* C6H14F2N2O10Sn2 [P-1, No. 2], under 3 GPa: r2SCAN+rVV10 directional harmonic mean hole mass ⟨1/m_h*⟩⁻¹ 1.939 mₑ